Simulation summary

At the DFT (r2SCAN) level, ScCu2Zn in P63/mmc shows an interband ε2 (3 eV) of 14 and an interband ε2 (5 eV) of 7.9.

According to DFT (r2SCAN), Zr₂MoIn in #123 has an interband ε2 (3 eV) of 25 and an interband ε2 (5 eV) of 11.